Computed values

r2SCAN+rVV10 gives AuLaTe (P4/nmm) a color coordinate L* of 73, a redness (a*) of -4, a b* of 6 and a metric chroma C*$_{ab}$ of 8.